First-principles data

Li2Si2O5 [No. 37] was studied in r²SCAN, where its elastic constant (C11) equals 127 GPa, its elastic constant (C12) equals 67.5 GPa, its elastic constant (C13) equals 39.7 GPa, its elastic constant (C22) equals 179 GPa, its elastic constant (C23) equals 41.1 GPa and its elastic constant (C33) equals 150 GPa.